Simulation summary

Crystal & Space group & System & Theory & C$_{Q}$(⁶⁹Ga) [MHz] & Atomic spin population (Voronoi partitioning) [electrons] \\
\hline
wurtzite GaN & P6$_{3}$mc, no. 186 & Fe$_\text{Ga}$-Va$_\text{N}$ pair, charge 0, spin 2, about Cs symmetry, nucleus: Ga with 3 N at 1.94 to 1.96 Å, 3.05 Å from the atom with the most spin, mean of 2 alike & PBEsol on HSE06 geometries & 32.2 & -0.011 \\